Computed values

| Compound | Case | Theory | Remark | Result |
|---|---|---|---|---|
| the reaction CH3C(O)CHCCH* → CH2C(O)CHCCH* + H* on Al/Ir-terminated IrAl(110) | - | RPBE//rev-vdW-DF2 | not checked against measurements | reaction energy relative to isolated adsorbed species, without coadsorbate interactions 0.09 eV |
| *CH3C(CH2)(CH3)NH2 → *CH3C(CH)(CH3)NH2 + *H over Mo(110) | - | r2SCAN+rVV10//rev-vdW-DF2 | not checked against measurements | reaction energy relative to isolated adsorbed species, without coadsorbate interactions -0.71 eV |
| CHOH dissociation into CH and OH on the Al-terminated (110) surface of γ-TiAl | - | r2SCAN+rVV10//rev-vdW-DF2 | not checked against measurements; the slab's lower magnetic state isn't used | reaction energy relative to isolated adsorbed species, without coadsorbate interactions -2.22 eV |
| Ru(CH3)(CO)(ads) → Ru(CO)(ads) + CH3(ads) on Ru(0001) | - | RPBE//rev-vdW-DF2 | this method puts whole depositions too far uphill | reaction energy relative to isolated adsorbed species, without coadsorbate interactions 0.26 eV |
| *SiCl3CH3 → *SiCl2CH3 + *Cl over W(110) | - | r2SCAN+rVV10//rev-vdW-DF2 | not checked against measurements | reaction energy relative to isolated adsorbed species, without coadsorbate interactions -2.62 eV |
| borophosphosilicate glass (Si28B6P4O75, B:P:Si = 3:2:14) | reaction Si-O + NH3 → Si-NH2 + H-O of one molecule with one Si-O bond, mean of representative bonds, n = 3 | r2SCAN+rVV10 | this method missed its lab check on reaction energies; the glass is a bond-switching model | ΔE_rxn (vs. free molecule + empty glass, negative = favourable) 0.75 eV |
| bare C54-phase TiSi2(001) | reaction MoCl5 → MoCl4* + Cl* at a full inhibitor layer of butanethiol (bound by BuSH → C4H9S* + H*; 5.1 per nm²), less one molecule per cell,, 1.57 nm² surface unit cell | rev-vdW-DF2//r2SCAN+rVV10 | not checked against measurements; the slab has a lower form | reaction energy from the separated reactants to the adsorbed products -0.63 eV |
| the reaction Sc(Me-amd)(Cp)* → Sc(Me-amd)* + (Cp)* on Al/Sc-terminated Al3Sc(111) | Me-amd: N,N'-dimethylacetamidinate | optB88-vdW//rev-vdW-DF2 | this method puts whole depositions too far uphill | reaction energy relative to isolated adsorbed species, without coadsorbate interactions 0.89 eV |
| WO2Cl2* + H* → WO2Cl* + HCl* on Si-terminated tetragonal WSi2(112) | - | RPBE//rev-vdW-DF2 | this method puts whole depositions too far uphill | reaction energy relative to isolated adsorbed species, without coadsorbate interactions 0.75 eV |
| reaction NH2* → NH* + H* on Ir(111) precovered with 5.8 NH per nm² | 1.03 nm² surface supercell | optB88-vdW//rev-vdW-DF2 | not checked against measurements | reaction energy relative to isolated adsorbed species, without coadsorbate interactions 0.03 eV |
| amorphous SiO2 (OH/Si = 1/6, modeled as Si36O75H6) | reaction Si-O + NH3 → Si-NH2 + H-O of one molecule with one Si-O bond, for one representative 1.61 Å Si–O bond, attacked Si coordinated by 4 O, leaving O by 2 Si, Si–O–Si angle 134° | r2SCAN on r2SCAN+rVV10 geometries | the same calculation in r2SCAN+rVV10 missed its lab check on reaction energies; the glass is a bond-switching model | ΔE_rxn (vs. free molecule + empty glass, negative = favourable) 1.27 eV |
| reaction Ir(acac)2* → Ir(CH3C(O)CHC(CH2)O)(acac)* + H* on Si-terminated IrSi(011) (axes b < a < c) | acac: acetylacetonate | RPBE//rev-vdW-DF2 | this method puts whole depositions too far uphill | reaction energy relative to isolated adsorbed species, without coadsorbate interactions 0.50 eV |
| amorphous Al2O3 with 7.2 OH per nm² | reaction SiMe2(tBu)(NMe2) → SiMe2(tBu)* + NMe2* (SiMe2(tBu)(NMe2) = (tert-butyl)(dimethylamino)dimethylsilane), 1.11 nm² cell | optB88-vdW//r2SCAN+rVV10 | not checked against measurements; one patch of a glass that a learned potential made; other bonds change too; the slab has a lower form | reaction energy from the separated reactants to the adsorbed products -1.06 eV |
| the reaction Hf(NH)Cl3* → HfCl3* + NH* on Hf/N-terminated HfN(100) | - | r2SCAN+rVV10//rev-vdW-DF2 | this method puts whole depositions too far uphill; the program warned about an electronic state | reaction energy relative to isolated adsorbed species, without coadsorbate interactions 2.22 eV |
| the reaction CNH2* → CNH* + H* on Si-terminated HfSi(210) (axes b < c < a) | - | RPBE//rev-vdW-DF2 | not checked against measurements | reaction energy relative to isolated adsorbed species, without coadsorbate interactions 0.37 eV |
| bond scission of adsorbed CH3C(C)CH that gives CH3CC* and CH* on the Si-terminated (110) surface of Mo3Si | - | optB88-vdW//rev-vdW-DF2 | not checked against measurements | reaction energy relative to isolated adsorbed species, without coadsorbate interactions 1.07 eV |